According to RPA@r2SCAN, Mo5Pt2W in C2/m has an enthalpy of mixing ΔH_mix from the P2/m end members Mo3Pt and W3Pt of -6.485 meV atom⁻¹.